According to DFT (r2SCAN), polar Pca2₁ ZrO₂ containing Gd on 6.25% of cation sites together with compensating O-site vacancies on 1.56% of O sites ((111) film with εxx = εyy = 0% in the film plane, one quasirandom Zr₃₀Gd₂O₆₃ supercell, monodomain, index 1 for the long axis, index 3 for the polarization direction relative to fluorite) (remark: not checked against measurements) has an elastic constant C11 of 336 GPa, an elastic constant C22 of 376 GPa, an elastic constant C33 of 383 GPa, an elastic constant C23 of 131 GPa, an elastic constant C13 of 107 GPa and an elastic constant C12 of 137 GPa. At the r2SCAN+rVV10 level, wurtzite Al0.75Sc0.25N with Y on 16.7% of the cation sites (stress-free, one quasi-random Al28Sc12Y8N48 cell, single domain) (remark: not checked against measurements) shows an elastic constant C11 of 263 GPa, an elastic constant C12 of 145 GPa, an elastic constant C13 of 129 GPa, an elastic constant C33 of 194 GPa and an elastic constant C44 of 90 GPa. According to DFT (r2SCAN), wurtzite ZnO doped with Mg (50% of all cation sites), with the dopants filling adjacent c-planes in sequence (Zn₂₄Mg₂₄O₄₈ periodic cell, no epitaxial constraint, relaxed lattice, free of domain walls) (remark: not checked against measurements) has an elastic constant C11 of 208 GPa, an elastic constant C12 of 116 GPa, an elastic constant C13 of 102 GPa, an elastic constant C33 of 181 GPa and an elastic constant C44 of 47 GPa. At the DFT (r2SCAN) level, polar Pca2₁ Hf₀.₅Zr₀.₅O₂ containing Cr on 18.8% of cation sites together with compensating O-site vacancies on 4.69% of O sites (σ = 0, Hf₁₃Zr₁₃Cr₆O₆₁ SQS (one configuration), monodomain, direction 1 = longest axis, direction 3 = +P defined from the fluorite structure) (remark: not checked against measurements) shows an elastic constant C11 of 250 GPa, an elastic constant C22 of 339 GPa, an elastic constant C33 of 316 GPa, an elastic constant C23 of 98 GPa, an elastic constant C13 of 62 GPa and an elastic constant C12 of 104 GPa. At the hybrid DFT (HSE06) level, wurtzite GaN with 50% Lu on the cation sublattice (σ = 0, monodomain, single SQS configuration, Ga₂₄Lu₂₄N₄₈) (remark: not checked against measurements) shows an elastic constant C11 of 225 GPa, an elastic constant C12 of 127 GPa, an elastic constant C13 of 119 GPa, an elastic constant C33 of 165 GPa and an elastic constant C44 of 74 GPa. According to DFT (PBEsol), wurtzite Al0.67Sc0.33N with Ga on 50% of the cation sites (stress-free, one quasi-random Ga24Sc16Al8N48 cell, single domain) (remark: not checked against measurements) has an elastic constant C11 of 278 GPa, an elastic constant C12 of 139 GPa, an elastic constant C13 of 123 GPa, an elastic constant C33 of 218 GPa and an elastic constant C44 of 78 GPa. According to hybrid DFT (HSE06), polar orthorhombic (Pca21) HfO2 with Sn on 3.12% of the cation sites and uncompensated vacancies on 1.56% of the O sites (stress-free, one quasi-random Hf31SnO63 cell, single domain, axis 1 the long one and 3 along the polarization as counted from fluorite) (remark: not checked against measurements) has an elastic constant C11 of 359 GPa, an elastic constant C22 of 397 GPa, an elastic constant C33 of 394 GPa, an elastic constant C23 of 124 GPa, an elastic constant C13 of 96 GPa and an elastic constant C12 of 130 GPa. At the r2SCAN+rVV10 level, polar Pca2₁ HfO₂ containing Sr on 3.12% of cation sites together with compensating O-site vacancies on 1.56% of O sites ((001) film with εxx = εyy = +2% in the film plane, one quasirandom Hf₃₁SrO₆₃ supercell, monodomain, index 1 for the long axis, index 3 for the polarization direction relative to fluorite) (remark: not checked against measurements) shows an elastic constant C11 of 259 GPa, an elastic constant C22 of 363 GPa, an elastic constant C33 of 351 GPa, an elastic constant C23 of 105 GPa, an elastic constant C13 of 71 GPa and an elastic constant C12 of 77 GPa. At the DFT (LDA) level, polar Pca2₁ Hf₀.₅Zr₀.₅O₂ containing Ca on 3.12% of cation sites together with compensating O-site vacancies on 1.56% of O sites ((111) film with εxx = εyy = +3% in the film plane, one quasirandom Zr₁₆Hf₁₅CaO₆₃ supercell, monodomain, index 1 for the long axis, index 3 for the polarization direction relative to fluorite) (remark: not checked against measurements) shows an elastic constant C11 of 299 GPa, an elastic constant C22 of 377 GPa, an elastic constant C33 of 378 GPa, an elastic constant C23 of 120 GPa, an elastic constant C13 of 90 GPa and an elastic constant C12 of 114 GPa. At the DFT (PBEsol) level, polar Pca2₁ HfO₂ containing Sc on 12.5% of cation sites together with compensating O-site vacancies on 3.12% of O sites ((111) film with εxx = εyy = -2% in the film plane, one quasirandom Hf₂₈Sc₄O₆₂ supercell, monodomain, index 1 for the long axis, index 3 for the polarization direction relative to fluorite) (remark: not checked against measurements) shows an elastic constant C11 of 389 GPa, an elastic constant C22 of 399 GPa, an elastic constant C33 of 392 GPa, an elastic constant C23 of 141 GPa, an elastic constant C13 of 127 GPa and an elastic constant C12 of 165 GPa. According to DFT (LDA), wurtzite-type ZnO ((0001)-oriented film, ε = +2% (biaxial), monodomain) (remark: not checked against measurements) has an elastic constant C11 of 216 GPa, an elastic constant C12 of 128 GPa, an elastic constant C13 of 114 GPa, an elastic constant C33 of 197 GPa and an elastic constant C44 of 42 GPa. At the DFT (PBEsol) level, Be/Sn co-substituted wurtzite AlN with cation-site fractions of 8.33% Be and 8.33% Sn (σ = 0, monodomain, single SQS configuration, Al₄₀Be₄Sn₄N₄₈) (remark: not checked against measurements) shows an elastic constant C11 of 356 GPa, an elastic constant C12 of 129 GPa, an elastic constant C13 of 106 GPa, an elastic constant C33 of 328 GPa and an elastic constant C44 of 103 GPa. According to DFT (PBEsol), wurtzite GaN with 25% Sc on the cation sublattice ((0001) film, 0% epitaxial strain, one Ga₃₆Sc₁₂N₄₈ SQS supercell, single-domain state) (remark: not checked against measurements) has an elastic constant C11 of 286 GPa, an elastic constant C12 of 135 GPa, an elastic constant C13 of 116 GPa, an elastic constant C33 of 256 GPa and an elastic constant C44 of 76 GPa. At the hybrid DFT (HSE06) level, Zn/Hf co-substituted wurtzite GaN with cation-site fractions of 25% Zn and 25% Hf (σ = 0, monodomain, single SQS configuration, Ga₂₄Zn₁₂Hf₁₂N₄₈) (remark: not checked against measurements) shows an elastic constant C11 of 270 GPa, an elastic constant C12 of 131 GPa, an elastic constant C13 of 116 GPa, an elastic constant C33 of 201 GPa and an elastic constant C44 of 75 GPa. At the hybrid DFT (HSE06) level, the wurtzite polymorph of ZnO with Se substituting for 2.08 of every 100 anions (Zn₄₈O₄₇Se periodic cell, no epitaxial constraint, relaxed lattice, free of domain walls) (remark: not checked against measurements) shows an elastic constant C11 of 208 GPa, an elastic constant C12 of 118 GPa, an elastic constant C13 of 102 GPa, an elastic constant C33 of 215 GPa and an elastic constant C44 of 42 GPa. According to r2SCAN+rVV10, polar orthorhombic (Pca21) HfO2 with Co on 9.38% of the cation sites and compensating vacancies on 4.69% of the O sites (stress-free, one quasi-random Hf29Co3O61 cell, single domain, axis 1 the long one and 3 along the polarization as counted from fluorite) (remark: not checked against measurements) has an elastic constant C11 of 346 GPa, an elastic constant C22 of 375 GPa, an elastic constant C33 of 377 GPa, an elastic constant C23 of 129 GPa, an elastic constant C13 of 117 GPa and an elastic constant C12 of 142 GPa.